{"compound": "Ni3Ag3Sn2", "space_group": "Pmm2", "method": "PBEsol", "density [g/cm³]": 10.03, "mean distance to the nearest neighbour [Å]": 2.664, "lattice constant a [Å]": 4.418, "lattice constant b [Å]": 5.616, "lattice constant c [Å]": 4.920, "mean distance from the Ag site to its 12 nearest neighbours [Å]": 2.805}
{"compound": "zinc-blende Si0.5Ge0.5", "space_group": "F-43m", "system": "-2.25% biaxial (001) strain at constant perpendicular cell length", "method": "PBE", "energy relative to the unstrained cell [meV/atom]": 12.99, "mean in-plane stress, positive in tension [GPa]": -4.402}